Calculated properties

GaInO3 (R3c), +1.5% (0001) biaxial strain | AM05 | mean electron mass: 0.15 m_e
tetragonal TiPbO3 (P4mm), -0.8% (110) biaxial strain | PBE+U | hole mass (harmonic mean over directions): 0.552 m_e | energy relative to the unstrained cell: 1.182 meV/atom | mean in-plane stress, positive in tension: -1.319 GPa
AlCu2Ag (P3m1), under 7.5 GPa pressure | PBE+D3 | calculated band gap: 0.00 eV
A15 IrTi3 | r2SCAN meta-GGA | density of states within about 0.2 eV of the Fermi level: 1.251 states/eV per atom
YInB2N4 (Pmm2) | AM05 (remark: doubtful: it includes the strain energy of another functional's geometry) | energy of formation: -0.45 eV/atom
Cu2Co (I4/mmm) | WC | density of states within about 0.2 eV of the Fermi level: 0.814 states/eV per atom | mean Fermi velocity: 3.565 10⁵ m/s | spin polarisation near the Fermi level: -60.57 % | largest spin moment on one atom: 1.604 μB
LiBr (Pm-3m) | GW (G0W0@PBE) | calculated band gap: 5.03 eV; vs observed: LiBr (NaCl structure, Fm-3m): band gap = 7.6 eV
ordered NiIn0.5Al0.5 (P4/mmm) | r2SCAN meta-GGA | density of states within about 0.2 eV of the Fermi level: 0.429 states/eV per atom | mean Fermi velocity: 7.187 10⁵ m/s
NbWMo2 (P2/m) | PET-OMat-S (machine-learned potential) | energy of formation: -0.06 eV/atom
InPS4 (I-4) | PET-OMAD-S+D3(BJ) (machine-learned potential) | energy of formation: -0.48 eV/atom
ordered Ba0.5Ca0.5HfO3 (P4/mmm) | MACE-MPA-0 (machine-learned potential) | elastic constant C44: 66.03 GPa | Poisson's ratio (Hill average): 0.275 | longitudinal speed of sound in a polycrystal: 6.185 km/s | transverse speed of sound in a polycrystal: 3.444 km/s | elastic Debye temperature: 470.2 K
In3GaO6 (R3) | SevenNet-l3i5 (machine-learned potential) | energy of formation: -1.61 eV/atom